Relaxed structures from a DFT study of the aqueous equilibrium [Ni(C3H4N2)2(H2O)4]²⁺ + C3H4N2 ⇌ [Ni(C3H4N2)3(H2O)3]²⁺ + H2O; ligand, in any protonation state: imidazole

They can include metastable forms and fragments. Learned potentials proposed many of the starting structures.

A dissolved species (9 C, 18 H, 6 N, 1 Ni and 3 O atoms, charge +2, triplet), relaxed in B3LYP-D4 in a continuum of water:
37
pbc="F F F"
Ni 0.28 0.679 0.67
C -0.562 0.948 -3.49
C -0.863 0.589 -2.2
N 0.148 1.018 -1.363
C 1.045 1.624 -2.13
N 0.648 1.601 -3.42
H -1.088 0.801 -4.429
H -1.73 0.053 -1.824
H 1.975 2.079 -1.797
C 2.221 -2.937 -0.435
C 1.577 -1.759 -0.719
N 1.294 -1.103 0.463
C 1.755 -1.867 1.444
N 2.322 -2.983 0.937
H 2.608 -3.729 -1.072
H 1.299 -1.347 -1.685
H 1.693 -1.65 2.506
C -3.218 -1.731 0.724
C -1.861 -1.547 0.636
N -1.577 -0.205 0.793
C -2.737 0.413 0.972
N -3.75 -0.479 0.936
H -3.839 -2.621 0.658
H -1.08 -2.282 0.468
H -2.877 1.48 1.122
O -0.569 2.644 0.996
O 2.202 1.657 0.853
O 0.403 0.564 2.827
H 1.042 1.193 3.199
H -0.507 3.197 0.2
H 2.9 1.192 0.364
H 2.752 -3.727 1.483
H -0.441 0.772 3.259
H 1.16 2.002 -4.203
H -0.117 3.15 1.69
H 2.225 2.568 0.519
H -4.737 -0.257 1.051

A dissolved species (9 C, 16 H, 6 N, 1 Ni and 2 O atoms, charge +2, triplet), relaxed in B3LYP-D4 in a continuum of water:
34
pbc="F F F"
Ni -0.366 0.188 -0.488
C 2.213 -1.582 2.306
C 1.59 -1.524 1.085
N 0.786 -0.403 1.048
C 0.915 0.208 2.218
N 1.771 -0.478 3.002
H 2.915 -2.293 2.733
H 1.667 -2.204 0.24
H 0.413 1.124 2.523
C 2.981 0.146 -3.041
C 2.365 0.362 -1.835
N 1.029 0.024 -1.947
C 0.839 -0.389 -3.195
N 1.998 -0.327 -3.882
H 4.008 0.28 -3.369
H 2.786 0.729 -0.902
H -0.101 -0.731 -3.622
C -3.756 0.265 2.008
C -2.554 -0.249 1.592
N -2.079 0.515 0.542
C -2.975 1.473 0.326
N -3.999 1.35 1.194
H -4.444 -0.034 2.794
H -2.003 -1.104 1.973
H -2.912 2.252 -0.431
O 0.021 2.268 -0.384
O -1.099 -1.717 -1.053
H 0.94 2.533 -0.55
H -1.67 -2.154 -0.401
H 2.041 -0.218 3.949
H -4.813 1.961 1.235
H -0.217 2.683 0.46
H 2.118 -0.59 -4.859
H -0.408 -2.366 -1.265

A dissolved species (9 C, 18 H, 6 N, 1 Ni and 3 O atoms, charge +2, triplet), relaxed in B3LYP-D4 in a continuum of water:
37
pbc="F F F"
Ni 0.798 0.414 0.355
C -2.583 2.273 -1.426
C -1.983 1.446 -0.508
N -0.614 1.498 -0.682
C -0.388 2.338 -1.683
N -1.555 2.825 -2.156
H -3.625 2.513 -1.618
H -2.441 0.824 0.255
H 0.586 2.606 -2.085
C -2.029 -0.965 3.223
C -1.117 -0.056 2.75
N -0.581 -0.527 1.567
C -1.156 -1.697 1.327
N -2.036 -1.993 2.306
H -2.659 -0.974 4.109
H -0.815 0.897 3.174
H -0.969 -2.341 0.472
C 0.334 -2.453 -2.75
C -0.001 -1.295 -2.094
N 0.853 -1.121 -1.022
C 1.687 -2.152 -1.027
N 1.403 -2.976 -2.058
H -0.083 -2.94 -3.627
H -0.792 -0.586 -2.317
H 2.487 -2.33 -0.313
O 2.351 -0.517 1.545
O 0.967 2.086 1.719
O 2.411 1.355 -0.74
H 1.825 2.143 2.169
H 3.166 0.007 1.61
H 3 1.888 -0.182
H -1.651 3.489 -2.921
H 2.99 0.705 -1.17
H -2.606 -2.836 2.353
H 0.86 2.939 1.267
H 2.065 -0.655 2.462
H 1.901 -3.835 -2.281

A dissolved species (9 C, 18 H, 6 N, 1 Ni and 3 O atoms, charge +2, triplet), relaxed in B3LYP-D4 in a continuum of water:
37
pbc="F F F"
Ni 0.277 -0.478 0.072
C -2.291 2.903 -0.101
C -2.023 1.584 0.169
N -0.7 1.324 -0.124
C -0.173 2.459 -0.561
N -1.106 3.435 -0.56
H -3.196 3.497 -0.009
H -2.687 0.814 0.552
H 0.854 2.608 -0.884
C -1.458 -1.65 3.79
C -1.053 -1.909 2.504
N -0.485 -0.768 1.97
C -0.544 0.163 2.913
N -1.124 -0.335 4.024
H -1.941 -2.27 4.541
H -1.135 -2.832 1.934
H -0.187 1.186 2.827
C 1.29 0.065 -4.018
C 0.42 0.075 -2.957
N 1.093 -0.324 -1.818
C 2.345 -0.57 -2.181
N 2.499 -0.345 -3.503
H 1.16 0.307 -5.07
H -0.633 0.342 -2.936
H 3.149 -0.902 -1.528
O 1.387 -2.336 0.294
O 1.981 0.52 0.953
O -1.388 -1.537 -0.807
H -1.114 -2.167 -1.492
H 2.592 -0.115 1.36
H 1.38 -2.898 -0.498
H -1.286 0.18 4.888
H 3.367 -0.459 -4.024
H 2.519 1.004 0.307
H 1.092 -2.915 1.015
H -0.953 4.4 -0.849
H -1.929 -2.056 -0.191

A dissolved species (9 C, 14 H, 6 N, 1 Ni and 1 O atoms, charge +2, singlet), relaxed in B3LYP-D4 in a continuum of water:
31
pbc="F F F"
Ni -0.516 -0.307 -0.407
C -1.091 -3.441 2.138
C -0.715 -2.913 0.929
N -0.903 -1.543 0.976
C -1.378 -1.245 2.182
N -1.503 -2.373 2.903
H -1.099 -4.461 2.512
H -0.327 -3.412 0.045
H -1.625 -0.251 2.548
C -0.392 2.454 -3.406
C -1.058 1.725 -2.455
N -0.146 0.897 -1.824
C 1.043 1.118 -2.377
N 0.923 2.051 -3.337
H -0.732 3.207 -4.111
H -2.11 1.739 -2.182
H 1.978 0.635 -2.104
C 1.972 2.098 1.708
C 0.917 1.896 0.858
N 0.769 0.533 0.668
C 1.711 -0.077 1.384
N 2.454 0.846 2.019
H 2.413 3.006 2.111
H 0.265 2.62 0.378
H 1.87 -1.149 1.458
O -1.893 -1.108 -1.506
H -1.85 -2.421 3.86
H 1.687 2.397 -3.916
H 3.244 0.642 2.629
H -1.685 -1.185 -2.453
H -2.227 -1.978 -1.228

A dissolved species (9 C, 14 H, 6 N, 1 Ni and 1 O atoms, charge +2, singlet), relaxed in B3LYP-D4 in a continuum of water:
31
pbc="F F F"
Ni 0.285 -0.109 0.682
C 3.813 0.871 -1.105
C 2.559 1.175 -0.644
N 2.027 0.044 -0.052
C 2.932 -0.925 -0.156
N 4.022 -0.452 -0.787
H 4.56 1.468 -1.62
H 2.007 2.11 -0.697
H 2.826 -1.946 0.204
C -0.86 0.107 -3.204
C -0.1 -0.422 -2.194
N -0.451 0.207 -1.014
C -1.397 1.097 -1.298
N -1.661 1.059 -2.615
H -0.9 -0.108 -4.268
H 0.66 -1.197 -2.232
H -1.892 1.758 -0.591
C -3.558 -0.928 1.778
C -2.459 -1.112 0.98
N -1.45 -0.278 1.428
C -1.926 0.401 2.469
N -3.197 0.028 2.702
H -4.543 -1.384 1.77
H -2.323 -1.774 0.13
H -1.389 1.144 3.053
O 1.04 -0.351 2.445
H 2.003 -0.477 2.487
H -2.346 1.645 -3.092
H -3.79 0.398 3.444
H 4.861 -0.992 -0.992
H 0.647 -1.056 2.988

A dissolved species with 12 outer waters (9 C, 42 H, 6 N, 1 Ni and 15 O atoms, charge +2, triplet), relaxed in B3LYP-D4 in a continuum of water:
73
pbc="F F F"
Ni 0.071 -0.433 -0.815
C -2.977 1.59 -3.006
C -2.519 0.582 -2.193
N -1.153 0.704 -2.047
C -0.788 1.763 -2.754
N -1.864 2.323 -3.348
H -3.971 1.844 -3.364
H -3.077 -0.214 -1.709
H 0.224 2.147 -2.854
C -3.255 -1.776 1.529
C -2.323 -0.835 1.167
N -1.537 -1.34 0.152
C -1.984 -2.563 -0.1
N -3.021 -2.86 0.713
H -4.045 -1.77 2.275
H -2.167 0.156 1.578
H -1.595 -3.247 -0.849
C -0.031 -3.294 -3.976
C -0.411 -2.117 -3.377
N 0.26 -1.985 -2.179
C 1.03 -3.061 -2.058
N 0.88 -3.873 -3.125
H -0.323 -3.757 -4.915
H -1.115 -1.366 -3.723
H 1.69 -3.277 -1.222
O 1.373 -1.434 0.57
O 0.023 1.228 0.528
O 1.84 0.4 -1.728
H 0.181 0.993 1.479
H 1.997 -0.8 0.992
H 2.445 0.947 -1.169
H -1.848 3.151 -3.941
H 2.382 -0.328 -2.066
H -3.539 -3.737 0.714
H 0.579 2.023 0.363
H 0.84 -1.758 1.333
H 1.371 -4.772 -3.274
O -2.285 2.663 0.587
H -3.019 2.226 0.128
H -1.511 2.054 0.475
O 4.196 -1.741 3.226
H 4.655 -2.244 2.536
H 3.799 -0.969 2.758
O 3.354 2.017 -0.146
H 2.715 2.766 -0.073
H 4.192 2.393 -0.452
O 0.113 -2.065 2.94
H 0.779 -2.547 3.495
H -0.726 -2.541 3.024
O 0.33 0.681 3.153
H 0.128 -0.283 3.184
H -0.505 1.162 3.361
O 2.142 -3.168 4.353
H 2.912 -2.698 3.94
H 2.291 -4.108 4.167
O 2.927 0.365 2.007
H 3.161 1.028 1.317
H 2.143 0.711 2.478
O 2.202 -6.356 -3.618
H 1.991 -7.051 -2.975
H 3.17 -6.296 -3.6
O -1.972 2.229 3.375
H -2.205 2.391 2.433
H -2.754 1.803 3.756
O -0.95 4.672 -0.834
H -1.549 4.042 -0.373
H -1.175 5.561 -0.477
O 1.294 3.698 0.273
H 0.515 4.129 -0.178
H 1.32 4.081 1.163
O -1.465 7.238 0.127
H -1.577 7.273 1.09
H -2.279 7.632 -0.225
